Calculated properties

* CsI<sub>3</sub> (space group Pnma), (001) face, 10.5 Å thick: GGA-PBE specific surface energy 0.06 J/m^2
* In3GaSe3S (space group P3m1): r2SCAN+D3(BJ) calculated largest eigenvalue gap in the neighborhood of the Fermi level 0.909 eV, calculated energy separation between the highest filled and lowest empty states 0.909 eV
* ordered Mg<sub>0.75</sub>Zn<sub>0.25</sub>O (space group P-43m): PET-OMat-S (machine-learned potential) G<sub>Hill</sub> 48.73 GPa, VRH Young's modulus 128.3 GPa, E<sub>mix</sub> (ref. ZnO and MgO, both F-43m) -9.307 meV per atom
* KNa<sub>2</sub>AuO<sub>2</sub> (space group Pnnm), (001) face, 5.9 Å thick: GGA-PBE specific surface energy 0.62 J/m^2
* Ga5As3Sb2 (space group Cm): GGA-PBEsol calculated energy separation between the highest filled and lowest empty states 0.000 eV
* wurtzite InSb (space group P63mc), (10-10) surface, 16.2 Å film: GGA-PBE ionization potential (IP) 4.51 eV [observed: InSb (F-43m): ionisation energy = 4.9 eV]
* Na<sub>3</sub>Pb<sub>2</sub> (space group C2/m): DFT-LDA min. optical phonon freq. at Γ (imag. as negative) 41.96 cm⁻¹
* Mg<sub>2</sub>PCl (space group P-6m2), S<sub>Cl</sub> defect, 1/8 substitution: HSE calculated largest eigenvalue gap in the neighborhood of the Fermi level 2.095 eV, calculated energy separation between the highest filled and lowest empty states 0.000 eV